Simulation summary

trigonal Mg2CdHgSe4 (P3m1) / N12 (remark: doubtful: it includes the strain energy of another functional's geometry) / formation energy: -0.69 eV/atom
tetragonal CaAuAl (P4/nmm) / r2SCAN / lattice constant a: 4.318 Å / lattice constant c: 7.109 Å
orthorhombic ordered In0.6Al0.4Sb (Imm2), (100) face, 6.8 Å thin film / HSEsol / computed smallest direct gap: 0.818 eV
La5RuSe4 (I4/m), (100) surface, 9.5 Å film / rMS-RPBEl / work function: 2.18 eV